First-principles data

At the LAK on r²SCAN geometries level, an O atom (bonded to 2 In and 2 Zn; 3.07 Å from the defect) at an O vacancy holding one H (charge -1; as H on metal; the missing O was bonded to 2 In and 2 Zn; nearest metals In at 1.6 Å, In at 1.9 Å, In at 2.5 Å, Zn at 2.5 Å and Zn at 2.8 Å) in a-InGaZnO (In:Ga:Zn = 5:1:6) (remark: such values missed their lab check; a learned potential made the glass; it may ionize in a larger cell; metals trap two of the electrons, and in HSE06 such forms are almost never as stable as charge +1; includes a lasting rearrangement of the glass; the sign means little, as η is near 1) shows a ¹⁷O QCC (C_Q) of 2.55 MHz.
At the LAK on r²SCAN geometries level, an O atom (bonded to 2 In and 2 Zn; 3.61 Å from the defect) at an O vacancy holding one H (charge +1; as H on metal; the missing O was bonded to 1 In and 2 Zn; nearest metals Zn at 1.8 Å, In at 2.2 Å, Zn at 2.3 Å, In at 2.8 Å and Ga at 3.1 Å) in amorphous InGaZnO4 cooled from the melt at 270 K/ps (remark: such values missed their lab check; a learned potential made the glass; includes a lasting rearrangement of the glass; the sign means little, as η is near 1) shows a ¹⁷O QCC (C_Q) of 4.00 MHz.
According to HSE06 on r²SCAN geometries, an O atom (bonded to 1 In and 3 Zn; 2.64 Å from the defect) at interstitial H (charge -1; as H on metal; nearest metals Ga at 1.6 Å, In at 2.2 Å, Zn at 3.2 Å, Zn at 3.3 Å and Zn at 3.3 Å) in a-InGaZnO (In:Ga:Zn = 3:1:2) (remark: such values missed their lab check; a learned potential made the glass; usually not the lowest form at this charge) has a ¹⁷O QCC (C_Q) of 2.49 MHz.
At the DFT (r2SCAN) level, an O atom (bonded to 3 In and 1 Ga at 1.88 to 2.40 Å) in a-InGaZnO (In:Ga:Zn = 2:2:1) (melt-quench model no. 3, without defects) (remark: such values missed their lab check; a learned potential made the glass) shows a ¹⁷O QCC (C_Q) of 2.67 MHz and an EFG asymmetry parameter η of 0.40.
According to DFT (r2SCAN), an O atom (bonded to 3 Ga; 3.54 Å from the defect) at interstitial H (charge +1; as a hydroxyl; nearest metals Ga at 2.4 Å, Zn at 2.5 Å, Ga at 2.9 Å, In at 3.0 Å and In at 3.0 Å) in amorphous In-Ga-Zn oxide (In:Ga:Zn = 1:3:2) (remark: such values missed their lab check; a learned potential made the glass) has a ¹⁷O QCC (C_Q) of 5.51 MHz and an EFG asymmetry parameter η of 0.15.
At the LAK on r²SCAN geometries level, an O atom (bonded to 1 In and 2 Zn; 3.53 Å from the defect) at interstitial H (charge -1; as H on metal; nearest metals In at 2.0 Å, In at 2.1 Å, Zn at 2.4 Å, Zn at 2.6 Å and Zn at 2.7 Å) in amorphous indium-zinc oxide (1:3 In:Zn) (remark: such values missed their lab check; a learned potential made the glass; usually not the lowest form at this charge) shows a ¹⁷O QCC (C_Q) of 3.36 MHz.
At the DFT (r2SCAN) level, an O atom (bonded to 2 In and 2 Zn; 3.37 Å from the defect) at interstitial H (charge +1; as a hydroxyl; nearest metals Zn at 2.5 Å, In at 2.6 Å, In at 2.6 Å, Zn at 2.6 Å and Zn at 2.9 Å) in amorphous In-Zn oxide (In:Zn = 1:1) (remark: such values missed their lab check; a learned potential made the glass; includes a lasting rearrangement of the glass) shows a ¹⁷O QCC (C_Q) of 1.45 MHz and an EFG asymmetry parameter η of 0.72.
According to HSE06 on r²SCAN geometries, an O atom (bonded to 2 In and 1 Ga at 1.88 to 2.15 Å) (the higher in coupling of 2 such) in a-InGaZnO (In:Ga:Zn = 3:1:1) (melt-quench model no. 4, without defects) (remark: such values missed their lab check; a learned potential made the glass) has a ¹⁷O QCC (C_Q) of 3.49 MHz.
At the r²SCAN with semicore states level, an O atom (bonded to 4 In at 2.12 to 2.34 Å) in amorphous In-Ga-Zn oxide (In:Ga:Zn = 10:1:1) (defect-free, quenched sample 4) (remark: such values missed their lab check; a learned potential made the glass) shows a ¹⁷O QCC (C_Q) of 2.39 MHz.
At the HSE06 on r²SCAN geometries level, an O atom (neighbours Zn at 1.99 Å (which has 4 O), Zn at 2.01 Å (4 O), In at 2.14 Å (5 O), In at 2.31 Å (6 O); 2.35 Å from the defect) at interstitial H (charge -1; as H on metal; nearest metals Zn at 1.5 Å, In at 2.2 Å, Zn at 2.5 Å, In at 2.6 Å and Zn at 2.8 Å) in amorphous indium-zinc oxide (1:2 In:Zn) (remark: such values missed their lab check; a learned potential made the glass; usually not the lowest form at this charge; includes a lasting rearrangement of the glass) shows a ¹⁷O QCC (C_Q) of 2.96 MHz and an EFG asymmetry parameter η of 0.42.
According to DFT (r2SCAN), an O atom (bonded to 4 Ga; to 3 Ga without the defect; 3.91 Å from the defect) at an O vacancy holding one H (charge +1; as H on metal; the missing O was bonded to 3 Ga; nearest metals Ga at 1.7 Å, Ga at 2.0 Å, Ga at 2.0 Å, Ga at 2.9 Å and Ga at 3.1 Å) in am-Ga2O3 (remark: such values missed their lab check; a learned potential made the glass) has a ¹⁷O QCC (C_Q) of -3.23 MHz and an EFG asymmetry parameter η of 0.56.
At the DFT (r2SCAN) level, an O atom (bonded to 3 In; 3.75 Å from the defect) at an O vacancy (charge 0; the missing O was bonded to 4 In; nearest metals In at 1.8 Å, In at 2.2 Å, In at 2.9 Å, In at 3.0 Å and In at 3.1 Å) in am-In2O3 (remark: such values missed their lab check; a learned potential made the glass; it may ionize in a larger cell; includes a lasting rearrangement of the glass) shows a ¹⁷O QCC (C_Q) of 4.80 MHz and an EFG asymmetry parameter η of 0.25.
At the HSE06 on r²SCAN geometries level, an O atom (bonded to 1 In and 2 Ga; 2.69 Å from the defect) at an O vacancy (charge 0; the missing O was bonded to 2 In and 1 Ga; nearest metals In at 1.7 Å, In at 1.8 Å, Ga at 2.4 Å, In at 3.0 Å and Ga at 3.4 Å) in a-InGaZnO (In:Ga:Zn = 3:2:1) (remark: such values missed their lab check; a learned potential made the glass) shows a ¹⁷O QCC (C_Q) of 5.51 MHz.
At the HSE06 on r²SCAN geometries level, an O atom (bonded to 2 In and 2 Ga at 2.07 to 2.23 Å) in amorphous indium-gallium oxide (1:2 In:Ga) (melt-quench model no. 2, without defects) (remark: such values missed their lab check; a learned potential made the glass; the sign means little, as η is near 1) shows a ¹⁷O QCC (C_Q) of -1.99 MHz.
At the DFT (r2SCAN) level, an O atom (bonded to 3 In and 1 Zn; 2.43 Å from the defect) at an O vacancy (charge +2; the missing O was bonded to 3 In and 1 Zn; nearest metals In at 2.2 Å, In at 2.6 Å, Zn at 2.7 Å, In at 2.7 Å and In at 3.3 Å) in amorphous In-Ga-Zn oxide (In:Ga:Zn = 2:1:1) (remark: such values missed their lab check; a learned potential made the glass; includes a lasting rearrangement of the glass) shows a ¹⁷O QCC (C_Q) of 2.86 MHz and an EFG asymmetry parameter η of 0.29.
At the LAK on r²SCAN geometries level, an O atom (bonded to 1 In, 1 Ga and 2 Zn; 3.58 Å from the defect) at interstitial H (charge -1; as H on metal; nearest metals Ga at 1.7 Å, In at 1.9 Å, Zn at 2.7 Å, In at 3.1 Å and Zn at 3.2 Å) in a-InGaZnO (In:Ga:Zn = 1:1:2) (remark: such values missed their lab check; a learned potential made the glass; usually not the lowest form at this charge) shows a ¹⁷O QCC (C_Q) of 2.61 MHz.
At the HSE06 on r²SCAN geometries level, an O atom (bonded to 1 Ga and 3 Zn at 1.86 to 2.38 Å) in amorphous Ga-Zn oxide (Ga:Zn = 1:5) (defect-free, quenched sample 2) (remark: such values missed their lab check; a learned potential made the glass) shows a ¹⁷O QCC (C_Q) of 4.43 MHz.
At the DFT (r2SCAN) level, an O atom (bonded to 2 In and 2 Zn; 3.04 Å from the defect) at an O vacancy (charge +2; the missing O was bonded to 3 In; nearest metals In at 2.3 Å, In at 2.6 Å, In at 2.6 Å, Zn at 2.9 Å and In at 2.9 Å) in a-InGaZnO (In:Ga:Zn = 5:1:3) (remark: such values missed their lab check; a learned potential made the glass) shows a ¹⁷O QCC (C_Q) of 3.34 MHz and an EFG asymmetry parameter η of 0.35.
According to HSE06 on r²SCAN geometries, an O atom (bonded to 3 Ga; to 2 Ga and 1 Zn without the defect; 3.87 Å from the defect) at an O vacancy holding one H (charge +1; as H on metal; the missing O was bonded to 2 Ga and 1 Zn; nearest metals Ga at 1.9 Å, Ga at 2.0 Å, Ga at 3.2 Å, Ga at 3.3 Å and Zn at 3.5 Å) in amorphous gallium-zinc oxide (5:1 Ga:Zn) (remark: such values missed their lab check; a learned potential made the glass) has a ¹⁷O QCC (C_Q) of 5.52 MHz.
According to HSE06 on r²SCAN geometries, an O atom (bonded to 2 In and 2 Zn at 2.08 to 2.21 Å) in amorphous In-Zn oxide (In:Zn = 1:5) (defect-free, quenched sample 1) (remark: such values missed their lab check; a learned potential made the glass) has a ¹⁷O QCC (C_Q) of 3.55 MHz.
According to LAK on r²SCAN geometries, an O atom (neighbours Ga at 1.89 Å (which has 4 O), In at 2.14 Å (5 O), In at 2.24 Å (5 O), In at 2.32 Å (5 O); 2.71 Å from the defect) at interstitial H (charge -1; as H on metal; nearest metals Ga at 1.7 Å, Zn at 2.0 Å, Zn at 2.4 Å, Zn at 2.8 Å and Zn at 3.2 Å) in a-InGaZnO (In:Ga:Zn = 2:1:3) (remark: such values missed their lab check; a learned potential made the glass; usually not the lowest form at this charge; the sign means little, as η is near 1) has a ¹⁷O QCC (C_Q) of -1.74 MHz and an EFG asymmetry parameter η of 0.93.
According to LAK on r²SCAN geometries, an O atom (bonded to 2 Ga and 1 Zn; 2.98 Å from the defect) at an O vacancy (charge 0; the missing O was bonded to 1 In, 2 Ga and 1 Zn; nearest metals Ga at 1.6 Å, Ga at 1.7 Å, Zn at 1.8 Å, In at 2.8 Å and Ga at 3.2 Å) in a-InGaZnO (In:Ga:Zn = 1:3:6) (remark: such values missed their lab check; a learned potential made the glass) has a ¹⁷O QCC (C_Q) of 4.51 MHz.
According to LAK on r²SCAN geometries, an O atom (neighbours Ga at 1.79 Å (which has 4 O), Ga at 1.88 Å (3 O), Zn at 2.03 Å (6 O); 2.68 Å from the defect) at an O vacancy (charge 0; the missing O was bonded to 1 In and 2 Ga; nearest metals Ga at 1.2 Å, In at 1.9 Å, Ga at 2.1 Å, Ga at 3.3 Å and Zn at 3.4 Å) in a-InGaZnO (In:Ga:Zn = 2:1:2) (remark: such values missed their lab check; a learned potential made the glass; it may ionize in a larger cell) has a ¹⁷O QCC (C_Q) of 4.36 MHz and an EFG asymmetry parameter η of 0.72.
At the DFT (r2SCAN) level, an O atom (bonded to 3 Ga at 1.81 to 1.94 Å) in amorphous indium-gallium oxide (1:1 In:Ga) (melt-quench model no. 2, without defects) (remark: such values missed their lab check; a learned potential made the glass) shows a ¹⁷O QCC (C_Q) of 5.84 MHz and an EFG asymmetry parameter η of 0.24.